Cu$_2$MgCr$_4$S$_8$ (R-3m)
functional: r²SCAN+SOC
orbital moments (spins along [0.48 1 0], Cu): 0.005 μB

NbCoRhPd (Pmmm)
functional: r²SCAN+SOC
orbital moments (spins along c, Nb): 0.000 μB
orbital moments (spins along c, Co): 0.061 μB

Na$_2$InMoF$_8$ (Cmmm)
functional: r²SCAN+SOC
orbital moments (spins along b, Mo): -0.079 μB
orbital moments (spins along a, Mo): -0.075 μB

Ni$_{14}$IrPt (Amm2)
functional: r²SCAN+SOC
orbital moments (spins along a, Ir): 0.059 μB
orbital moments (spins along a, Pt): 0.049 μB
orbital moments (spins along c, Ir): 0.066 μB
orbital moments (spins along c, Pt): 0.066 μB

Ni3Pt4 (R3)
functional: r²SCAN+SOC
orbital moments (spins along [0.01 0.02 1], Ni): 0.018 μB
orbital moments (spins along [1 −0.24 0.01], Ni): 0.014 μB

Ti$_4$Co$_3$Ir (R-3m)
functional: r²SCAN+SOC
orbital moments (spins along c, Ir): 0.019 μB
orbital moments (spins along a, Ir): 0.019 μB

Nb2CrPd9 (P4/mmm)
functional: r²SCAN+SOC
orbital moments (spins along c, Cr): 0.006 μB
orbital moments (spins along a, Cr): 0.003 μB

RbOsBr6 (R-3m)
functional: r²SCAN+SOC
orbital moments (spins along c, Os): 0.064 μB
orbital moments (spins along c, Br): 0.022 μB
orbital moments (spins along a, Os): 0.050 μB
orbital moments (spins along a, Br): 0.016 μB

SrRuTaO$_6$ (P312)
functional: r²SCAN+SOC
orbital moments (spins along c, Ru): -0.017 μB
orbital moments (spins along a, Ru): -0.018 μB

Fe2PdPt (Cmmm)
functional: r²SCAN+SOC
orbital moments (spins along b, Fe): 0.067 μB
orbital moments (spins along b, Pd): 0.021 μB
orbital moments (spins along b, Pt): 0.089 μB
orbital moments (spins along a, Fe): 0.068 μB
orbital moments (spins along a, Pd): 0.034 μB
orbital moments (spins along a, Pt): 0.082 μB